Calculated properties

We ran HSE06 on an adatom of Ti on free-standing monolayer GeS (puckered) (remark: the same atoms are lower as another defect; not checked against measurements) and found that its E_form of the neutral defect relative to bulk hcp Ti is 1.13 eV. When Se-substitutional Al in freestanding ML 2H-WSe2 is calculated with r2SCAN+rVV10 (remark: a lower bound, as the guest's own compounds aren't counted; not checked against measurements), the defect formation energy in the neutral charge state, W-rich limit, bulk fcc Al as the Al reservoir is 3.00 eV and the defect formation energy in the neutral charge state, Se-rich limit, bulk fcc Al as the Al reservoir is 3.81 eV. When O on Te's site beside a vacancy of Te in the same plane in free-standing monolayer 2H-MoTe2 is calculated with rev-vdW-DF2 (remark: a lower bound, as the guest's own compounds aren't counted; not checked against measurements), the ΔE_f, neutral charge state, Mo-rich, O supplied by O2 gas is -0.15 eV and the ΔE_f, neutral charge state, Te-rich, O supplied by O2 gas is 0.38 eV. When the Sn_Mo-V_S defect pair in a free-standing 2H-MoS2 monolayer is calculated with r2SCAN+rVV10 (remark: a lower bound, as the guest's own compounds aren't counted; not checked against measurements), the E_form (neutral, Mo-rich, α-Sn reservoir) is 5.67 eV and the E_form (neutral, S-rich, α-Sn reservoir) is 4.29 eV. When O on an outer site of N in free-standing monolayer MoSi2N4 is calculated with rev-vdW-DF2 (remark: depends on the cell's size; not checked against measurements), the formation energy when neutral (from O2 gas and N2 gas) is 0.10 eV. When Zn on Ga's site in free-standing monolayer GaS is calculated with HSE06 (remark: not checked against measurements), the formation energy when neutral (from hcp Zn and solid Ga) is 1.03 eV. We ran r2SCAN+rVV10 on Cl on Se's site in free-standing monolayer SnSe (puckered) (remark: depends on the cell's size; not checked against measurements) and found that its defect formation energy in the neutral charge state, with chemical potentials set by Cl2 gas and solid Se is 0.14 eV. When B on Sn's site in free-standing monolayer 1T-SnS2 is calculated with r2SCAN+rVV10 (remark: not checked against measurements), the formation energy when neutral (from α-B and α-Sn) is 2.52 eV. We ran HSE06 on a vacancy of Mo beside a vacancy of Se in free-standing monolayer 2H-MoSe2 (remark: not checked against measurements) and found that its formation energy when neutral (from bcc Mo and solid Se) is 7.46 eV, its formation energy of the neutral defect under Mo-rich conditions is 6.30 eV and its formation energy of the neutral defect under Se-rich conditions is 5.15 eV. When W-substitutional Pd in freestanding ML 2H-WS2 is calculated with r2SCAN+rVV10 (remark: not checked against measurements), the defect formation energy at q = 0 with bulk fcc Pd and bcc W reservoirs is 4.93 eV. We ran rev-vdW-DF2 on a single F atom adsorbed on free-standing puckered SnS monolayer (remark: not checked against measurements) and found that its E^f[D^0] with F2(g) as the reservoir is -2.32 eV. We ran HSE06 on N on an outer site of S in free-standing monolayer TiS3 (remark: not checked against measurements) and found that its zero-charge formation energy from gaseous N2 and α-S is 1.98 eV. We ran HSE06 on one Ti adatom on unsupported pentagonal single-layer PdS2 (remark: a hybrid suits the metal reservoir poorly; not checked against measurements) and found that its E_form of the neutral defect relative to bulk hcp Ti is -1.04 eV. We ran HSE06 on Al on Sn's site in free-standing monolayer 1T-SnSe2 (remark: a lower bound, as the guest's own compounds aren't counted; not checked against measurements) and found that its defect formation energy in the neutral charge state, Sn-rich limit, bulk fcc Al as the Al reservoir is -0.12 eV and its defect formation energy in the neutral charge state, Se-rich limit, bulk fcc Al as the Al reservoir is -1.34 eV. We ran r2SCAN+rVV10 on OH substituting for N in freestanding monolayer h-BN (remark: a lower bound, as the guest's own compounds aren't counted; not checked against measurements) and found that its formation energy of the defect in its neutral state, B-rich, with O from O2 gas and H from H2 gas is -3.29 eV and its formation energy of the defect in its neutral state, N-rich, with O from O2 gas and H from H2 gas is -0.61 eV. We ran rev-vdW-DF2 on the Nb_Zr substitutional defect in freestanding single-layer β-ZrNCl (remark: depends on the cell's size; not checked against measurements) and found that its formation energy when neutral (from bcc Nb and hcp Zr) is 2.37 eV.